formula, symmetry, functional, remark, bulk modulus B [GPa]
CoCu4Ag4, I4/mmm, DFT (PBEsol), not the ground state, 141
Cs2Ag3I2Br3, "C2/m, No. 12", SevenNet-0 (machine-learned potential), -, 8
ScTi4Al5, "P4/mmm, No. 123", PET-OMat-S (machine-learned potential), -, 102
AuIn4, "I4_1/a, No. 88", MACE-MPA-0 (machine-learned potential), -, 40
TaNb5C3Te6, "Cm, No. 8", r²SCAN+D3(BJ), -, 60
Ca2GeO4, "P2_1/c, No. 14", rigid-ion Morse (force field), -, 91
ZrNiGe2, "P4/nmm, No. 129", MACE-MPA-0 (machine-learned potential), -, 117
Ba2PtNiO6, "Fm-3m, No. 225", PET-OMat-S (machine-learned potential), -, 119